{"compound": "Mg4SnSeS2Te2", "space_group": "Pm", "method": "SevenNet-0 (machine-learned potential)", "mixing enthalpy with respect to R3m Mg4SnS3Te2 and R3m Mg4SnSe3Te2 [meV atom⁻¹]": -0.760}